Calculated properties

Task: estimate the DFT-LDA result for hexagonal KMgBO3 (space group #194).
Answer: mh* (harmonic average over directions) 1.201 m_0

Q: What does DFT (PBEsol) give for monoclinic CeGeO4 (space group #15) (cell parameters taken from CeHfO4)?
A: The mh* (harmonic average over directions) is 2.600 m_0.

Q: What does DFT (PBEsol) give for YScGaN3 (space group Imm2) (+3% biaxial strain in the (001) plane)?
A: The mh* (harmonic average over directions) is 0.422 m_0, the E_strained − E_unstrained is 25.31 meV per atom and the mean biaxial stress (tension positive) is 11.17 GPa.

Q: What does DFT (PBEsol) give for monoclinic CaZrTa2O8 (space group #5)?
A: The mh* (harmonic average over directions) is 1.892 m_0.